First-principles data

| Crystal | Symmetry | Method | Result |
|---|---|---|---|
| FeN2 | Pnnm, #58 | r2SCAN | iron 3d density of states at the Fermi energy per eV per iron atom 0.45; nitrogen 2p density of states at the Fermi energy per eV per nitrogen atom 0.087 |
| C14H9BrOS | P2_1, #4 | r²SCAN+rVV10 | elastic constant C44 12.5 GPa; elastic constant C55 5.1 GPa; elastic constant C66 8.2 GPa; elastic constant C15 -2.0 GPa; elastic constant C25 -1.0 GPa; elastic constant C35 3.1 GPa |